Within r²SCAN, the (10-11) surface of Co2CuSn4 (R-3m) (3.5 Å film) is found to have a work function Φ of 4.4 eV.
The (110) surface of LaYPdCu (#216) (thickness t = 7.5 Å) was studied in optPBE-vdW (remark: doubtful: it includes the strain energy of another functional's geometry), where its surface energy equals 1.0 J m⁻².
Within PBEsol, neutral antisite manganese on the iridium sublattice (13-fold site) in Ti₅MnIr₆ (#71) (cell size N_atoms = 24) is found to have an average displacement of first-nearest-neighbor atoms away from the defect site of -0.037 Å and a displacement d_max of the most displaced host atom of 0.091 Å.
Within r²SCAN, neutral hydrogen at an interstitial site in Pd₃Se₈ (#148) (cell size N_atoms = 44) is found to have a displacement d_max of the most displaced host atom of 0.422 Å.
Within r²SCAN+D3(BJ), Hf₃TiS₄Se₄ (#8) is found to have a calculated E_g^dir of 0.431 eV.
Co3In7 (Im-3m) was studied in r²SCAN, where its electronic density of states near the Fermi level (within about 0.4 eV) equals 0.544 states/eV per atom, its degree of spin polarisation around E_F equals -58.52 % and its max. atomic spin moment m_s equals 1.316 Bohr magnetons.
Within PBEsol, a chlorine substitutional on tellurium (3-fold site) in a sheet of As₂Te₃ (8.33% Cl-doped) (remark: doubtful: the moment doesn't fit the electron count, so bands are partly filled on this k-mesh) is found to have a total spin moment per cell of 0.543 Bohr magnetons and a max. atomic spin moment m_s of 0.040 Bohr magnetons.
The (100) surface of CuSn4 (P4/nbm) (12.6 Å film) was studied in LDA (remark: doubtful: this method may have relaxed the cell to another structure than the given one), where its surface energy equals 0.7 J m⁻².